Simulation summary

compound	symmetry	method	result
Si5C2N4	P31m	PBE	computed lowest direct bandgap 4.02 eV
La8Ru3I2Cl2	C2/m	r²SCAN+rVV10	mean atomic volume 31.2 Å³/atom